Simulation summary

Ge2 Sb1 Te5 Y1 (P3m1) was studied in PBE (remark: doubtful: it includes the strain energy of another functional's geometry), where its energy of formation equals -0.5 eV per atom.
Within PBE+D3(BJ), Re1 Se4 W1 (P-6m2) is found to have a lattice constant a of 3.256 Å, a lattice constant c of 12.70 Å, a density of 9.763 g/cm³ and a mean distance to the nearest neighbour of 2.529 Å.